Relaxed structures from a DFT study of these cases:
- MoF6 adsorbed on a full inhibitor layer of butylphosphonic acid (bound by BuPO3H2 → PC4H10O3* + ½ H2; 5.9 per nm²) on bare Mo(110)
- the reaction MoF6 → MoF4* + F* + F* at a full inhibitor layer of butylphosphonic acid (bound by BuPO3H2 → PC4H10O3* + ½ H2; 5.9 per nm²) on bare Mo(110)
- the reaction [C4H9O3P]H* + MoF6 → [C4H9O3P]MoF5* + HF at a full inhibitor layer of butylphosphonic acid (bound by BuPO3H2 → PC4H10O3* + ½ H2; 5.9 per nm²) on bare Mo(110)
- the reaction MoF6 → MoF5* + F* at a full inhibitor layer of butylphosphonic acid (bound by BuPO3H2 → PC4H10O3* + ½ H2; 5.9 per nm²) on bare Mo(110)
- MoF6 adsorbed on a full inhibitor layer of butylphosphonic acid (bound by BuPO3H2 → PC4H10O3* + ½ H2; 5.9 per nm²), less one molecule per cell, on bare Mo(110)
- the reaction [C4H9O3P]H* + MoF6 → [C4H9O3P]MoF5* + HF at a full inhibitor layer of butylphosphonic acid (bound by BuPO3H2 → PC4H10O3* + ½ H2; 5.9 per nm²), less one molecule per cell, on bare Mo(110)
- the reaction MoF6 → MoF4* + F* + F* at a full inhibitor layer of butylphosphonic acid (bound by BuPO3H2 → PC4H10O3* + ½ H2; 5.9 per nm²), less one molecule per cell, on bare Mo(110)

They can include metastable forms and reference structures, such as a clean host or a free molecule. Learned potentials proposed many of the starting structures, and made any amorphous part.

A slab (C32F6H80Mo89O24P8, net moment 2 μB), relaxed in r2SCAN+rVV10 with the first 44 atoms held:
239
Lattice="12.9631 0 0 -6.1003 11.8623 0 0 0 32.5" pbc="T T F"
Mo 6.482 0 6
Mo 9.15 0.539 6
Mo 11.819 1.078 6
Mo 1.525 1.618 6
Mo 4.194 2.157 6
Mo 6.863 2.696 6
Mo 9.532 3.235 6
Mo -0.762 3.774 6
Mo 1.906 4.314 6
Mo 4.575 4.853 6
Mo 7.244 5.392 6
Mo -3.05 5.931 6
Mo -0.381 6.47 6
Mo 2.288 7.01 6
Mo 4.957 7.549 6
Mo 7.625 8.088 6
Mo -2.669 8.627 6
Mo 0 9.166 6
Mo 2.669 9.706 6
Mo 5.338 10.245 6
Mo -4.957 10.784 6
Mo -2.288 11.323 6
Mo 0 0 8.223
Mo 2.669 0.539 8.223
Mo 5.338 1.078 8.223
Mo 8.007 1.618 8.223
Mo 10.676 2.157 8.223
Mo 0.381 2.696 8.223
Mo 3.05 3.235 8.223
Mo 5.719 3.774 8.223
Mo 8.388 4.314 8.223
Mo -1.906 4.853 8.223
Mo 0.763 5.392 8.223
Mo 3.431 5.931 8.223
Mo 6.1 6.47 8.223
Mo 8.769 7.01 8.223
Mo -1.525 7.549 8.223
Mo 1.144 8.088 8.223
Mo 3.813 8.627 8.223
Mo 6.482 9.166 8.223
Mo -3.813 9.706 8.223
Mo -1.144 10.245 8.223
Mo 1.525 10.784 8.223
Mo 4.194 11.323 8.223
Mo 11.818 1.077 10.448
Mo -0.756 3.766 10.435
Mo 4.541 4.844 10.448
Mo 7.242 5.37 10.427
Mo 2.279 7.003 10.447
Mo 4.946 7.543 10.433
Mo 7.634 8.105 10.435
Mo -2.658 8.638 10.446
Mo 2.652 9.728 10.428
Mo 5.354 10.254 10.435
Mo 6.485 0.012 10.492
Mo 9.163 0.545 10.474
Mo 1.533 1.611 10.463
Mo 4.199 2.143 10.478
Mo 6.872 2.701 10.485
Mo 9.522 3.231 10.475
Mo 1.91 4.319 10.489
Mo -3.041 5.925 10.45
Mo -0.384 6.486 10.451
Mo -0.013 9.163 10.483
Mo -4.957 10.786 10.453
Mo -2.283 11.32 10.456
Mo 5.73 3.801 12.542
Mo 6.052 6.42 12.513
Mo 8.808 7.001 12.469
Mo 3.804 8.641 12.493
Mo 2.657 0.556 12.564
Mo 5.305 1.096 12.641
Mo 10.72 2.179 12.647
Mo 0.373 2.645 12.62
Mo -1.898 4.877 12.556
Mo 0.735 5.419 12.591
Mo 1.148 8.1 12.612
Mo 6.541 9.091 12.583
Mo -3.847 9.741 12.639
Mo -1.12 10.248 12.62
Mo 1.47 10.83 12.624
Mo 4.238 11.292 12.602
Mo 8.061 1.599 12.689
Mo 3.004 3.284 12.703
Mo 8.389 4.306 12.715
Mo 3.49 5.945 12.714
Mo -1.577 7.55 12.748
Mo 6.877 11.79 12.669
F 2.975 1.664 14.362
O 8.542 5.879 14.425
O 3.874 7.638 14.411
O 6.369 7.66 14.378
O 5.602 2.628 14.458
O 8.089 2.994 14.513
O 3.212 4.704 14.514
O -1.941 6.078 14.531
O -1.318 8.912 14.483
O 7.824 0.037 14.551
O 0.426 2.366 14.732
O 4.107 11.213 14.734
O 10.876 2.325 14.8
O 0.776 5.264 14.757
O 1.104 8.317 14.778
O -4.025 9.83 14.758
O 6.921 11.362 14.828
H 7.199 5.266 15.123
P 6.766 3.147 15.316
P 5.124 7.883 15.276
H 4.805 10.115 15.287
P 9.732 6.239 15.359
H -3.495 8.485 15.385
H 2.351 0.793 15.529
H -0.324 4.653 15.535
P 2.108 5.139 15.506
P -0.156 8.847 15.503
P 2.881 11.686 15.547
H 9.845 1.766 15.637
P -0.797 2.569 15.606
O 6.561 4.679 15.609
H 2.018 7.279 15.556
P -4.911 10.743 15.619
O 5.151 9.313 15.842
O -3.401 7.656 15.947
O 0.157 10.257 16.026
O 2.382 6.536 16.133
H -0.5 11.038 16.054
O 2.068 0.106 16.21
O -0.829 4.028 16.155
F 4.889 0.385 16.326
O 9.309 1.157 16.263
H 4.848 5.888 16.518
H -0.633 6.773 16.54
H 1.822 3.087 16.646
H 9.558 4.214 16.57
H 2.354 9.616 16.632
H 7.29 8.837 16.701
C 5.195 6.89 16.763
H 11.82 0.596 16.859
H 6.763 1.388 16.892
C 2.169 4.078 16.932
C 9.714 5.258 16.854
C -0.32 7.747 16.925
F -2.359 10.077 16.926
C 6.898 2.465 16.956
H 6.261 6.788 16.994
C 2.729 10.587 16.954
C -0.78 1.594 17.109
H 3.24 3.956 17.123
C 7.692 9.774 17.084
H 7.939 2.643 17.237
H -2.23 5.306 17.24
H 0.732 7.612 17.196
H 3.782 10.432 17.211
H 0.274 1.487 17.388
H -4.272 9.524 17.444
H 7.719 5.477 17.679
H 3.419 7.662 17.742
H 4.938 2.829 17.776
Mo -2.48 11.745 17.833
F 3.238 1.73 17.943
H 10.357 2.388 17.96
C 5.974 3.056 18.019
H 6.076 4.144 18.049
H 0.405 4.773 17.961
C 8.75 5.707 17.957
C 4.461 7.455 17.982
H -2.139 8.124 18.038
H 5.812 10.353 17.974
H 0.97 11.313 18.016
H 8.815 6.79 18.092
C 1.464 4.625 18.177
C -1.061 8.141 18.198
C 6.868 10.297 18.25
C 2.024 11.112 18.201
C 11.389 2.204 18.27
H 4.908 8.404 18.278
H 1.87 5.612 18.415
H 8.588 0.194 18.503
H -1.148 3.176 18.533
H -0.801 9.165 18.473
H -5.77 11.298 18.525
H 4.112 5.505 18.813
H 1.264 2.707 19.145
H 9.05 3.927 19.125
H -0.931 6.182 19.089
C 4.526 6.466 19.14
H 1.62 9.182 19.05
F -1.094 11.474 19.098
H 11.001 0.313 19.212
H 6.731 8.368 19.215
H 6.375 1.378 19.302
C 9.095 5.011 19.27
C 2.153 10.098 19.334
F -3.648 11.298 19.285
C 6.322 2.465 19.386
C 1.612 3.715 19.391
H 5.577 6.271 19.383
C -0.706 7.22 19.357
H 3.206 9.812 19.437
C 11.38 1.301 19.496
H 10.136 5.234 19.525
H 0.375 7.249 19.536
C 7.058 9.385 19.462
H 2.674 3.602 19.627
H 7.322 2.804 19.675
H 8.128 9.326 19.676
H -0.554 1.144 19.836
H 7.157 5.116 20.234
H 2.741 7.147 20.165
H 9.487 1.936 20.344
H 4.353 2.353 20.267
H -0.206 4.33 20.41
C 8.189 5.415 20.422
C 3.794 6.946 20.383
C 5.317 2.822 20.472
H 5.16 3.903 20.54
H -2.532 7.567 20.47
H 5.258 10.02 20.51
C 10.537 1.856 20.636
C 0.866 4.241 20.609
H 8.202 6.498 20.572
C -1.45 7.605 20.626
H 0.572 10.877 20.593
C 6.328 9.889 20.698
C 1.627 10.612 20.666
H 4.23 7.87 20.768
H 10.877 2.851 20.933
H 1.225 5.231 20.9
H -1.203 8.627 20.925
H 6.731 10.856 21.007
H 2.177 11.504 20.979
H 3.833 6.199 21.179
H 5.655 2.472 21.449
H 8.502 4.943 21.355
H 1.74 9.859 21.45
H 10.588 1.209 21.514
H 0.99 3.574 21.464
H -1.208 6.938 21.456
H 6.438 9.197 21.535

A slab (C32F5H79Mo89O24P8), relaxed in r2SCAN+rVV10 with the first 44 atoms held:
237
Lattice="12.9631 0 0 -6.1003 11.8623 0 0 0 32.5" pbc="T T F"
Mo 6.482 0 6
Mo 9.15 0.539 6
Mo 11.819 1.078 6
Mo 1.525 1.618 6
Mo 4.194 2.157 6
Mo 6.863 2.696 6
Mo 9.532 3.235 6
Mo -0.762 3.774 6
Mo 1.906 4.314 6
Mo 4.575 4.853 6
Mo 7.244 5.392 6
Mo -3.05 5.931 6
Mo -0.381 6.47 6
Mo 2.288 7.01 6
Mo 4.957 7.549 6
Mo 7.625 8.088 6
Mo -2.669 8.627 6
Mo 0 9.166 6
Mo 2.669 9.706 6
Mo 5.338 10.245 6
Mo -4.957 10.784 6
Mo -2.288 11.323 6
Mo 0 0 8.223
Mo 2.669 0.539 8.223
Mo 5.338 1.078 8.223
Mo 8.007 1.618 8.223
Mo 10.676 2.157 8.223
Mo 0.381 2.696 8.223
Mo 3.05 3.235 8.223
Mo 5.719 3.774 8.223
Mo 8.388 4.314 8.223
Mo -1.906 4.853 8.223
Mo 0.763 5.392 8.223
Mo 3.431 5.931 8.223
Mo 6.1 6.47 8.223
Mo 8.769 7.01 8.223
Mo -1.525 7.549 8.223
Mo 1.144 8.088 8.223
Mo 3.813 8.627 8.223
Mo 6.482 9.166 8.223
Mo -3.813 9.706 8.223
Mo -1.144 10.245 8.223
Mo 1.525 10.784 8.223
Mo 4.194 11.323 8.223
Mo -0.753 3.759 10.44
Mo 4.551 4.856 10.435
Mo 7.244 5.372 10.426
Mo -3.041 5.92 10.449
Mo -0.384 6.483 10.449
Mo 2.279 7.008 10.442
Mo 4.948 7.547 10.435
Mo 7.633 8.104 10.438
Mo -2.657 8.632 10.444
Mo 2.651 9.73 10.426
Mo 5.359 10.256 10.439
Mo 6.482 0.015 10.501
Mo 9.166 0.542 10.472
Mo 11.822 1.083 10.457
Mo 1.532 1.602 10.456
Mo 4.202 2.147 10.468
Mo 6.87 2.694 10.495
Mo 9.52 3.229 10.472
Mo 1.912 4.318 10.48
Mo -0.016 9.165 10.482
Mo -4.962 10.782 10.459
Mo -2.287 11.324 10.466
Mo 5.723 3.812 12.533
Mo 6.054 6.427 12.512
Mo 8.807 6.991 12.473
Mo 3.804 8.645 12.489
Mo 2.717 0.561 12.572
Mo 10.724 2.176 12.646
Mo 2.983 3.289 12.609
Mo -1.901 4.858 12.555
Mo 0.742 5.423 12.584
Mo 1.143 8.1 12.604
Mo 6.534 9.092 12.604
Mo -3.852 9.709 12.635
Mo -1.12 10.254 12.626
Mo 1.461 10.842 12.629
Mo 4.229 11.29 12.598
Mo 5.225 1.113 12.706
Mo 8.066 1.605 12.686
Mo 0.428 2.624 12.655
Mo 8.384 4.304 12.716
Mo 3.486 5.956 12.717
Mo -1.576 7.538 12.741
Mo 6.893 11.789 12.675
O 5.578 2.643 14.447
O 8.538 5.865 14.426
O 3.858 7.59 14.391
O 6.35 7.655 14.387
O 8.072 2.979 14.518
O 3.198 4.667 14.508
O -1.941 6.052 14.526
O -1.31 8.902 14.476
O 7.816 0.041 14.56
O 0.448 2.347 14.743
O 0.763 5.243 14.748
O -4.054 9.75 14.73
O 4.102 11.22 14.729
O 10.895 2.302 14.796
O 1.118 8.325 14.779
O 6.872 11.238 14.775
H 7.192 5.246 15.136
P 6.749 3.132 15.315
P 5.092 7.852 15.275
H 4.782 10.086 15.282
P 9.734 6.223 15.356
H -3.545 8.476 15.368
H -0.335 4.628 15.54
P 2.097 5.116 15.496
H 2.016 7.259 15.547
P -0.149 8.842 15.49
P 2.882 11.692 15.547
H 9.852 1.766 15.637
P -0.782 2.541 15.611
O 6.569 4.658 15.641
P -4.928 10.696 15.601
O 5.07 9.276 15.849
O -3.388 7.64 15.933
H -0.506 11.009 15.853
F 4.687 0.439 15.98
O 0.138 10.271 16.016
O 2.01 0.028 16.127
O 2.369 6.514 16.124
O -0.823 3.997 16.166
O 9.308 1.165 16.263
H 4.813 5.857 16.514
H 9.561 4.194 16.566
H -0.611 6.788 16.556
H 2.358 9.622 16.631
H 1.805 3.076 16.658
H 7.226 8.739 16.66
H 11.83 0.558 16.84
C 5.169 6.855 16.76
F -2.357 10.06 16.847
H 6.674 1.333 16.854
C 6.839 2.406 16.942
C 2.148 4.071 16.935
C 9.716 5.238 16.85
C -0.31 7.771 16.931
H 6.234 6.746 16.986
C 7.645 9.67 17.032
C 2.73 10.594 16.955
C -0.766 1.552 17.102
H 3.22 3.957 17.133
H 7.881 2.543 17.239
H -2.228 5.286 17.236
H 0.741 7.646 17.214
H 3.781 10.438 17.218
H 0.289 1.435 17.371
H -4.318 9.41 17.387
Mo -2.606 11.823 17.467
H 7.722 5.444 17.682
H 3.404 7.641 17.749
H 4.888 2.762 17.797
F 3.112 1.723 17.968
H 10.377 2.358 17.957
C 5.927 3.006 18.012
H 6.01 4.096 18.014
H 0.382 4.784 17.951
C 8.752 5.686 17.954
C 4.445 7.423 17.984
H -2.148 8.141 18.011
H 5.79 10.261 17.97
H 0.965 11.336 17.979
H 8.807 6.771 18.08
C 1.44 4.634 18.173
C -1.074 8.176 18.188
C 6.854 10.212 18.214
C 2.009 11.121 18.189
C 11.405 2.156 18.268
H 4.902 8.367 18.281
H 1.849 5.622 18.402
H -0.836 9.21 18.45
H 8.58 0.196 18.507
H -1.122 3.119 18.547
H 7.178 11.223 18.456
F -1.057 11.636 18.558
H 4.079 5.476 18.814
H 1.617 9.17 18.99
F -3.598 11.275 18.982
H 9.076 3.918 19.136
H -0.925 6.227 19.091
C 4.505 6.431 19.139
H 10.996 0.254 19.178
H 1.219 2.732 19.165
H 6.765 8.303 19.22
H 6.405 1.375 19.327
C 9.108 5.003 19.272
C 2.087 10.105 19.322
C 6.308 2.459 19.389
C 1.575 3.739 19.4
H 5.555 6.224 19.377
C -0.724 7.269 19.359
C 7.078 9.33 19.442
C 11.378 1.235 19.481
H 10.147 5.241 19.524
H 3.138 9.858 19.519
H 2.633 3.622 19.647
H 0.353 7.318 19.559
H 8.154 9.29 19.638
H 7.295 2.847 19.662
H 12.403 1.067 19.828
H 7.168 5.1 20.235
H 2.734 7.137 20.17
H 9.48 1.874 20.314
H 4.343 2.302 20.266
H -0.25 4.37 20.399
C 8.198 5.407 20.421
C 3.784 6.92 20.386
H -2.576 7.586 20.436
H 0.364 10.82 20.418
C 5.292 2.802 20.468
H 5.102 3.878 20.518
H 5.286 9.957 20.504
C 10.526 1.779 20.618
C 0.821 4.285 20.605
H 8.202 6.491 20.564
C -1.499 7.642 20.614
C 1.416 10.591 20.598
C 6.359 9.842 20.681
H 4.236 7.837 20.769
H 10.871 2.766 20.937
H 1.178 5.28 20.882
H -1.273 8.666 20.919
H 6.75 10.818 20.975
H 1.896 11.503 20.965
H 3.814 6.173 21.181
H 8.515 4.944 21.358
H -1.262 6.978 21.448
H 1.476 9.841 21.389
H 10.558 1.117 21.487
H 5.638 2.48 21.452
H 0.941 3.633 21.472
H 6.487 9.163 21.527

A slab (C32F5H79Mo89O24P8, net moment 1.8 μB), relaxed in r2SCAN+rVV10 with the first 44 atoms held:
237
Lattice="12.9631 0 0 -6.1003 11.8623 0 0 0 32.5" pbc="T T F"
Mo 6.482 0 6
Mo 9.15 0.539 6
Mo 11.819 1.078 6
Mo 1.525 1.618 6
Mo 4.194 2.157 6
Mo 6.863 2.696 6
Mo 9.532 3.235 6
Mo -0.762 3.774 6
Mo 1.906 4.314 6
Mo 4.575 4.853 6
Mo 7.244 5.392 6
Mo -3.05 5.931 6
Mo -0.381 6.47 6
Mo 2.288 7.01 6
Mo 4.957 7.549 6
Mo 7.625 8.088 6
Mo -2.669 8.627 6
Mo 0 9.166 6
Mo 2.669 9.706 6
Mo 5.338 10.245 6
Mo -4.957 10.784 6
Mo -2.288 11.323 6
Mo 0 0 8.223
Mo 2.669 0.539 8.223
Mo 5.338 1.078 8.223
Mo 8.007 1.618 8.223
Mo 10.676 2.157 8.223
Mo 0.381 2.696 8.223
Mo 3.05 3.235 8.223
Mo 5.719 3.774 8.223
Mo 8.388 4.314 8.223
Mo -1.906 4.853 8.223
Mo 0.763 5.392 8.223
Mo 3.431 5.931 8.223
Mo 6.1 6.47 8.223
Mo 8.769 7.01 8.223
Mo -1.525 7.549 8.223
Mo 1.144 8.088 8.223
Mo 3.813 8.627 8.223
Mo 6.482 9.166 8.223
Mo -3.813 9.706 8.223
Mo -1.144 10.245 8.223
Mo 1.525 10.784 8.223
Mo 4.194 11.323 8.223
Mo -0.753 3.757 10.437
Mo 4.551 4.857 10.434
Mo 7.244 5.373 10.425
Mo -3.041 5.919 10.447
Mo -0.383 6.482 10.447
Mo 2.279 7.008 10.44
Mo 4.949 7.549 10.436
Mo 7.633 8.105 10.439
Mo -2.656 8.632 10.441
Mo 2.65 9.73 10.426
Mo 5.36 10.256 10.44
Mo 6.483 0.016 10.505
Mo 9.165 0.542 10.472
Mo 11.82 1.084 10.454
Mo 1.534 1.601 10.457
Mo 4.202 2.147 10.47
Mo 6.869 2.694 10.498
Mo 9.517 3.229 10.472
Mo 1.913 4.317 10.479
Mo -0.017 9.166 10.483
Mo -4.962 10.782 10.459
Mo -2.286 11.325 10.467
Mo 5.722 3.816 12.533
Mo 6.054 6.429 12.51
Mo 8.808 6.989 12.471
Mo 3.804 8.647 12.488
Mo 2.716 0.559 12.578
Mo 10.724 2.176 12.647
Mo 2.982 3.292 12.609
Mo -1.902 4.855 12.553
Mo 0.742 5.424 12.58
Mo 1.144 8.099 12.607
Mo 6.532 9.096 12.615
Mo -3.849 9.704 12.632
Mo -1.119 10.251 12.626
Mo 1.459 10.84 12.629
Mo 4.226 11.291 12.596
Mo 5.225 1.115 12.713
Mo 8.071 1.603 12.697
Mo 0.429 2.621 12.652
Mo 8.383 4.304 12.717
Mo 3.486 5.957 12.716
Mo -1.575 7.533 12.739
Mo 6.892 11.79 12.671
O 5.576 2.652 14.437
O 8.541 5.861 14.417
O 3.856 7.579 14.38
O 6.344 7.653 14.384
O 7.825 0.067 14.539
O 8.067 2.984 14.514
O 3.193 4.674 14.498
O -1.94 6.046 14.512
O -1.313 8.898 14.451
O 0.451 2.341 14.73
O 0.759 5.242 14.736
O -4.067 9.718 14.703
O 4.099 11.223 14.723
O 6.862 11.189 14.733
O 10.902 2.299 14.789
O 1.104 8.322 14.765
H 7.195 5.248 15.133
P 6.744 3.136 15.316
P 5.085 7.844 15.274
H 4.776 10.079 15.279
P 9.738 6.219 15.35
H -3.547 8.478 15.361
H -0.335 4.622 15.535
P 2.093 5.122 15.49
H 1.992 7.267 15.536
P -0.158 8.864 15.482
P 2.88 11.702 15.54
H 9.857 1.772 15.633
P -0.773 2.532 15.607
O 6.565 4.664 15.632
P -4.922 10.69 15.584
O 5.051 9.268 15.847
F 4.755 0.374 15.904
O -3.382 7.635 15.92
H -0.521 11.06 15.862
O 0.144 10.292 15.964
O 1.997 0.022 16.073
O 2.358 6.524 16.11
O -0.815 3.988 16.162
O 9.311 1.171 16.258
H 4.803 5.85 16.516
H -0.615 6.807 16.548
H 1.82 3.079 16.646
H 9.567 4.188 16.56
H 7.231 8.725 16.642
H 2.349 9.63 16.616
H 11.84 0.545 16.826
H 6.64 1.339 16.849
C 9.723 5.233 16.843
C 5.16 6.849 16.759
F -2.362 10.024 16.779
C 6.831 2.409 16.94
C 2.15 4.078 16.922
C -0.317 7.791 16.923
C 2.717 10.602 16.944
H 6.225 6.739 16.985
C 7.646 9.66 17.011
C -0.751 1.537 17.092
H 3.223 3.969 17.116
H 7.879 2.524 17.228
H -2.22 5.281 17.227
H 0.736 7.67 17.203
H 3.768 10.45 17.211
H 0.306 1.414 17.352
H -4.314 9.409 17.365
Mo -2.573 11.789 17.466
H 7.731 5.448 17.676
H 3.396 7.636 17.749
F 3.178 1.75 17.817
H 4.896 2.802 17.81
C 8.763 5.684 17.947
H 10.397 2.35 17.955
C 5.94 3.025 18.019
H 6.05 4.113 18.028
H 0.385 4.773 17.955
C 4.438 7.419 17.984
H -2.151 8.158 18.01
H 5.794 10.254 17.958
H 0.944 11.327 17.971
H 8.823 6.769 18.074
C 1.446 4.628 18.166
C -1.077 8.191 18.184
C 6.86 10.201 18.196
C 1.992 11.125 18.177
C 11.424 2.141 18.262
H 4.896 8.364 18.277
H 1.85 5.616 18.403
H -0.839 9.224 18.448
H 7.194 11.207 18.439
H 8.554 0.204 18.493
H -1.095 3.1 18.543
F -1.063 11.611 18.628
H 4.079 5.473 18.819
H 1.619 9.173 18.985
F -3.611 11.299 18.996
H 1.255 2.709 19.134
H 9.081 3.913 19.125
H -0.923 6.236 19.079
C 4.502 6.431 19.141
H 11.009 0.237 19.167
H 6.778 8.289 19.199
H 6.395 1.372 19.314
C 9.115 4.998 19.264
C 2.088 10.11 19.311
C 6.317 2.457 19.389
C 1.599 3.718 19.38
H 5.552 6.228 19.38
C -0.722 7.279 19.35
C 7.09 9.317 19.421
C 11.396 1.216 19.472
H 10.155 5.233 19.517
H 0.356 7.328 19.549
H 3.142 9.869 19.496
H 2.661 3.609 19.617
H 8.166 9.282 19.611
H 7.309 2.828 19.668
H 12.421 1.043 19.817
H 7.175 5.094 20.225
H 2.728 7.135 20.169
H 9.501 1.862 20.307
H 4.352 2.303 20.262
H -0.224 4.33 20.393
C 8.205 5.402 20.412
C 3.779 6.921 20.386
H -2.573 7.589 20.431
H 0.374 10.821 20.424
C 5.303 2.799 20.47
H 5.118 3.876 20.528
H 5.302 9.942 20.492
C 10.547 1.762 20.611
C 0.848 4.246 20.595
H 8.209 6.486 20.555
C -1.495 7.647 20.607
C 1.428 10.594 20.594
C 6.376 9.826 20.664
H 4.228 7.84 20.767
H 10.896 2.747 20.93
H 1.202 5.24 20.881
H -1.273 8.672 20.913
H 6.77 10.801 20.958
H 1.911 11.506 20.957
H 3.81 6.176 21.183
H 8.52 4.938 21.349
H -1.254 6.982 21.44
H 1.498 9.843 21.383
H 10.578 1.099 21.478
H 5.645 2.467 21.452
H 0.973 3.585 21.454
H 6.507 9.145 21.508
